DFT results

- decomposition of surface-bound MoO2Br2 to surface-bound MoOBr2 and O on Mo(110) already carrying 10.7 O adatoms per nm², supercell area of 1.12 nm²: rev-vdW-DF2 (remark: this method missed its lab check on clean surfaces' barriers; the layer rearranges into a higher form than its reference, and a lower one may exist; it may split as it lands; the layer has a lower arrangement that the search missed; the saddle has no imaginary mode on a rigid slab; an earlier saddle may be higher) intrinsic activation energy of the surface step, from the adsorbed reactant 0.64 eV
- OH-covered a-SiO2 with 4.1 OH nm⁻², reaction O-H* + SiMe3(NHSiMe3) → O-SiMe3* + SiMe3(NH2) (first ligand exchange), 1.45 nm² supercell: HSE06-D3(BJ)//r2SCAN+rVV10 (remark: not checked against measurements; one patch of a glass that a learned potential made) binding energy before reaction (negative if bound) -1.25 eV, reaction energy after desorption of the gaseous product, relative to the separated reactants -0.80 eV, energy of the separated products relative to the separated reactants, at the best site found -0.90 eV, ΔE_rxn from the separated reactants to the adsorbed products, prior to desorption -1.55 eV, E_des (product) 0.74 eV